Simulation summary

According to r²SCAN+rVV10, tetragonal intermetallic Ba5CdZn2 (I4/mcm) has a theoretical density of 4.65 g/cc, an energy above the lowest-energy combination of other phases of 31 meV atom⁻¹, an E_coh per atom of 2.14 eV/atom and a density of states at the Fermi energy of 0.70 per eV per atom. According to r²SCAN+rVV10, rhombohedral Pb4GeTeS4 (R3m) has a theoretical density of 7.27 g/cc, an energy above the lowest-energy combination of other phases of 52 meV atom⁻¹ and an E_coh per atom of 3.65 eV/atom. According to r2SCAN meta-GGA, tetragonal dihafnium nitride (P4_2/mnm) has a theoretical density of 13.37 g/cc, an energy above the lowest-energy combination of other phases of 13 meV atom⁻¹, an E_coh per atom of 7.19 eV/atom and a density of states at the Fermi energy of 0.40 per eV per atom. According to r2SCAN meta-GGA, orthorhombic barium platinum antimonide (Ba3PtSb2) (Pnma) has a theoretical density of 6.48 g/cc, an energy above the lowest-energy combination of other phases of 14 meV atom⁻¹ and an E_coh per atom of 4.00 eV/atom. At the r2SCAN meta-GGA level, monoclinic aluminum vanadium oxide (AlV3O9) (C2/c) shows a theoretical density of 2.84 g/cc, an energy above the lowest-energy combination of other phases of 7 meV atom⁻¹ and an E_coh per atom of 5.97 eV/atom. According to r2SCAN meta-GGA, orthorhombic Ag2GeS3 (Cmc2_1) has a theoretical density of 4.76 g/cc, an energy above the lowest-energy combination of other phases of 5 meV atom⁻¹ and an E_coh per atom of 3.36 eV/atom. When Ag2GeS3 (Cmc21) is measured, the density is 4.82 g/cm³ (orthorhombic, experimental). At the r2SCAN meta-GGA level, C14 Laves phase TiCr2 shows a theoretical density of 6.35 g/cc, an energy above the lowest-energy combination of other phases of 103 meV atom⁻¹, an E_coh per atom of 3.78 eV/atom and a density of states at the Fermi energy of 0.53 per eV per atom. According to r2SCAN meta-GGA, rhombohedral intermetallic VCo4Be3 (R-3m) has a theoretical density of 6.99 g/cc, an energy above the lowest-energy combination of other phases of 32 meV atom⁻¹, an E_coh per atom of 4.60 eV/atom and a density of states at the Fermi energy of 0.36 per eV per atom. According to r2SCAN meta-GGA, hexagonal tantalum vanadium silicide (Ta2V3Si) (P6_3/mmc) has a theoretical density of 10.32 g/cc, an energy above the lowest-energy combination of other phases of 36 meV atom⁻¹, an E_coh per atom of 6.14 eV/atom and a density of states at the Fermi energy of 0.90 per eV per atom. According to r2SCAN meta-GGA, tetragonal gadolinium oxytelluride (I4/mmm) has a theoretical density of 7.94 g/cc, an energy above the lowest-energy combination of other phases of -146 meV atom⁻¹ and an E_coh per atom of 6.38 eV/atom. According to r²SCAN+rVV10, CuGe2As3 (Cc) has a theoretical density of 5.53 g/cc, an energy above the lowest-energy combination of other phases of -8 meV atom⁻¹, an E_coh per atom of 3.63 eV/atom and a density of states at the Fermi energy of 0.03 per eV per atom. According to r2SCAN meta-GGA, orthorhombic intermetallic YAl (Cmcm) (non-spin-polarized) has a theoretical density of 3.76 g/cc, an E_coh per atom of 4.32 eV/atom and a density of states at the Fermi energy of 0.921 per eV per atom. Experiment gives YAl (Cmcm) a density of 3.921 g/cm³ (X-ray density). According to HSE06+D3, CuSiAsTe (R3m) has a theoretical density of 5.46 g/cc. At the r2SCAN meta-GGA level, ZrTaC2 (R-3m) shows a theoretical density of 10.26 g/cc, an energy above the lowest-energy combination of other phases of -18 meV atom⁻¹, an E_coh per atom of 8.09 eV/atom and a density of states at the Fermi energy of 0.27 per eV per atom. At the r2SCAN meta-GGA level, hexagonal intermetallic Fe3Ni13 (P-6m2) shows a theoretical density of 8.99 g/cc, an energy above the lowest-energy combination of other phases of 20 meV atom⁻¹, an E_coh per atom of 4.72 eV/atom and a density of states at the Fermi energy of 0.72 per eV per atom. At the r²SCAN+rVV10 level, rhombohedral Sb16Te3 (R-3m) shows a theoretical density of 6.55 g/cc, an energy above the lowest-energy combination of other phases of 2 meV atom⁻¹, an E_coh per atom of 2.78 eV/atom and a density of states at the Fermi energy of 0.05 per eV per atom.